Calculated properties

compound, symmetry, case, functional, "V_cryst (AIMD, 1100 K) [A^3/atom]"
Ba₄ZnSi₃, Amm2, "temperature: 1100, phases: both", r2SCAN, 34.97